With r2SCAN, we obtain for monoclinic Ti3NbN [C2/m, monoclinic] a small-sphere absorption in water over the 400–700 nm range of 14 μm²/μm³ and a small-sphere absorption in water over the 700–1350 nm range of 4.5 μm²/μm³.

With r2SCAN, we obtain for Y3MgAl8 [P3m1] a plasma energy ħω_p of 3.54 eV, a square root of the mean-square Fermi velocity of 4.19 ×10⁵ m/s, a figure of merit ρ0λ of 17.7 ×10⁻¹⁶ Ω m², a plasma frequency along the direction where it is lowest of 3.23 eV, a largest principal plasma frequency of 4.10 eV and an electrical resistivity times electron mean free path (ρ·λ) for transport along the best axis of 13.6 ×10⁻¹⁶ Ω m².

Calculations on monoclinic BaAu3Bi [C2/m, monoclinic] with r2SCAN+rVV10 yield a colour parameter L* of 78, a CIE a* of 3, a CIELAB b* (+ yellow, − blue) of 5 and a C* value in CIELAB color space of 6.

With r2SCAN, we obtain for monoclinic MgZn2SeO6 [C2/c, monoclinic] a calculated electronic band gap of 2.22 eV.

With r2SCAN shifted to the HSE06 gap, we obtain for DyPN2 [Pmmn] an index of refraction for a-polarized light (589 nm) of 2.27, a refractive index along the b axis at 589 nm of 2.72 and a real part of the refractive index for E ∥ c at 589 nm of 2.48.

With r2SCAN, we obtain for La8CoIr2 [C2/m] an unscreened plasma energy of the conduction electrons of 2.01 eV, a minimum principal-axis bare plasma energy ħω_p,min of 1.86 eV, a lowest plasmon energy of 10.32 eV, a −ε1/ε2 at 633 nm of 0.35, a solar absorptance αs (opaque) of 40 % and a light transmittance τv of a 10 nm layer of 28 %.

Calculations on GeSb2Te4 [Pbam] with r2SCAN+rVV10 yield a Sb–Te nearest-neighbor distance of 2.78 Å and a Ge–Te nearest-neighbor distance of 2.92 Å.

With r2SCAN+rVV10, we obtain for LiAgAl2Te4 [I-4] an energy offset between the first and second valence bands of 0.05 eV.

With r2SCAN, we obtain for Sc7Au2Se2 [Imm2] an atomic volume of 21.3 A^3/atom.

Calculations on orthorhombic Sr2Mg2In3 [Cmcm, orthorhombic] with r2SCAN yield an elastic modulus c44 of 21.8 GPa, an elastic modulus c55 of 31.8 GPa and an elastic modulus c66 of 18.9 GPa.

With r2SCAN, we obtain for TbRhGe2 [Immm] a plasma energy ħω_p of 3.20 eV, a square root of the mean-square Fermi velocity of 5.45 ×10⁵ m/s, a figure of merit ρ0λ of 27.1 ×10⁻¹⁶ Ω m², a plasma frequency along the direction where it is lowest of 1.88 eV, a largest principal plasma frequency of 4.79 eV and an electrical resistivity times electron mean free path (ρ·λ) for transport along the best axis of 12.7 ×10⁻¹⁶ Ω m².

Calculations on orthorhombic TaW5 [Cmmm, orthorhombic] with r2SCAN yield an atomic volume of 16.2 A^3/atom.